Computed values

Within DFT-PBE, LaRhTl2 in Cmcm, #63 is found to have a net spin moment of 0.00 Bohr magnetons per atom.

Within DFT (r2SCAN), Rb2Cd(CO3)2 in R-3m is found to have a net spin moment of 0.00 Bohr magnetons per atom.

NaB2F7 in P21, #4 was studied in DFT-PBE, where its net spin moment equals 0.00 Bohr magnetons per atom.

SmRh3B2 in P6/mmm was studied in DFT-PBE (remark: 4f moments left out), where its net spin moment equals 0.00 Bohr magnetons per atom.

Within DFT (r2SCAN), Er2AlSi2 in Immm (remark: 4f moments left out) is found to have a net spin moment of 0.00 Bohr magnetons per atom.

Within DFT (r2SCAN), Zr2Hg in I4/mmm is found to have a net spin moment of 0.00 Bohr magnetons per atom.

Within DFT (r2SCAN), CaIr3Ge2 in P6/mmm, #191 is found to have a net spin moment of 0.00 Bohr magnetons per atom.

Ag3F8 in P21/c, #14 was studied in DFT (r2SCAN), where its net spin moment equals 0.00 Bohr magnetons per atom.

potassium sulfate (K2SO4) in Cmc21, #36 was studied in DFT-PBE, where its net spin moment equals 0.00 Bohr magnetons per atom.

Pa3TaSb5 in P63/mcm, #193 was studied in r2SCAN+rVV10, where its net spin moment equals 0.38 Bohr magnetons per atom.

LuCuSe2 in P3m1, #156 was studied in r2SCAN+D4, where its net spin moment equals 0.00 Bohr magnetons per atom.

Rb3SiF7 in Pm-3m, #221 was studied in DFT (r2SCAN), where its net spin moment equals 0.00 Bohr magnetons per atom.